Computed values

Calculations on PtPdIrTh (Pmmm, No. 47) with r²SCAN yield a density of 16.56 g/cm³, an energy above competing phases of 59 meV/atom, a cohesive energy of 6.61 eV/atom and a states at Fermi level of 0.50 per eV per atom.
Calculations on KSnSb (P63mc) with r²SCAN yield a density of 4.21 g/cm³, an energy above competing phases of -43 meV/atom and a cohesive energy of 2.66 eV/atom.
With r2SCAN+rVV10, we obtain for BiCsS₂ (R3̄m, No. 166) a density of 5.60 g/cm³, an energy above competing phases of -34 meV/atom and a cohesive energy of 3.30 eV/atom.
With r²SCAN, we obtain for GaIrMg₂ (Fm3̄m, No. 225) a density of 8.14 g/cm³, an energy above competing phases of 130 meV/atom, a cohesive energy of 3.61 eV/atom and a states at Fermi level of 0.35 per eV per atom.